First-principles data

PBEsol+D3(BJ) run on dimagnesium carbide [Fm-3m], (110) facet, 7.7 Å film finished: theoretical band gap = 0.29 eV
DFT-LDA run on InPd3 [P63/mmc] finished: theoretical band gap = 0.00 eV
HSE run on ZnRuHf2 [P4/mmm], (110) facet, 13.6 Å film finished: theoretical band gap = 0.00 eV
WC run on AgCo3 [P-6m2], (11-20) facet, 5.2 Å film finished: theoretical band gap = 0.00 eV